DFT results

HISS predicts that an N vacancy with added O near the interface of Al2O3 on GaN(0001) (0.9 Å into the GaN from interface 2, the N face, (000-1), of GaN against Al2O3) (remark: one site in one model; one charge is only metastable; the same calculation in HSE06 missed its lab check) has an E(+1/-1) − EV, with EV of GaN of 4.51 eV.
HISS gives V_Ga near the interface of HfO₂ with the (0001) face of GaN (3.5 Å into the GaN from interface 1, the Ga face, (0001), of GaN against HfO2, at a site bonded to 4 N) (remark: one site in one model; the defect moves or rebonds away from this site; includes a wider rearrangement of the stack; the same calculation in HSE06 missed its lab check) an E(+3/+2) − EV, with EV of GaN of 1.61 eV and an E(+2/-2) − EV, with EV of GaN of 1.98 eV.
TASK predicts that H_i near the Si₃N₄/GaN interface, both polar faces of GaN (3.7 Å into the GaN from interface 1, the Ga face, (0001), of GaN against Si3N4, bonded to 1 N at charge +1, bonded to 2 Ga at charge -1) (remark: one site in one model; a metastable level in HSE06; the H stays a proton, with its electrons on the stack's own atoms; its depth differs with its charge; the same calculation in HSE06 missed its lab check) has an E(0/-1) − EV, with EV of GaN of 1.82 eV.
HSE06 hybrid DFT predicts that N_O near the interface of the SiO₂-capped polar faces of GaN (5.8 Å into the amorphous SiO2 from interface 1, the Ga face, (0001), of GaN against SiO2, at a site bonded to 2 Si) (remark: one site in one model; this method missed its lab check) has an E(+1/0) − EV, with EV of GaN of 0.41 eV, a trap level (+1/0) below EC of GaN of 2.80 eV, a (+1/0) charge transition level above the a-SiO₂ VBM of 1.48 eV, an EC − Et (+1/0, a-SiO₂) of 6.00 eV, an E(0/-1) − EV, with EV of GaN of 2.65 eV and a trap level (0/-1) below EC of GaN of 0.56 eV.
HSE06 hybrid DFT predicts that an H interstitial near the interface of pseudomorphic Al₀.₅Ga₀.₅N with GaN(0001) (2.4 Å into the Al0.5Ga0.5N from interface 1, the Ga face, (0001), of GaN against Al0.5Ga0.5N, bonded to 1 N at charge +1, bonded to 1 Al + 2 Ga at charge -1) (remark: one site in one model; a metastable level; this method missed its lab check) has an E(0/-1) − EV, with EV of GaN of 1.86 eV, a trap level (0/-1) below EC of GaN of 1.35 eV, an E(0/-1) − EV, with EV of Al₀.₅Ga₀.₅N of 2.16 eV and a trap level (0/-1) below EC of Al₀.₅Ga₀.₅N of 1.98 eV.
HSE06 hybrid DFT gives a Ga vacancy near the interface of pseudomorphic Al0.25Ga0.75N on GaN(0001) (1.0 Å into the Al0.25Ga0.75N from interface 2, the N face, (000-1), of GaN against Al0.25Ga0.75N, at a site bonded to 4 N) (remark: one site in one model; a metastable level; a broken-symmetry spin state; this method missed its lab check) an E(+1/0) − EV, with EV of GaN of 0.67 eV, a trap level (+1/0) below EC of GaN of 2.54 eV, an E(+1/0) − EV, with EV of Al₀.₂₅Ga₀.₇₅N of 0.89 eV and a trap level (+1/0) below EC of Al₀.₂₅Ga₀.₇₅N of 2.83 eV.
HISS predicts that O vacancy close to the GaN(0001)/Al₂SiO₅ interface (3.0 Å into the amorphous Al2SiO5 from interface 1, the Ga face, (0001), of GaN against Al2SiO5, at a site bonded to 1 Al + 1 Si) (remark: one site in one model; a metastable level in HSE06; the same calculation in HSE06 missed its lab check) has an E(+1/0) − EV, with EV of GaN of 1.86 eV.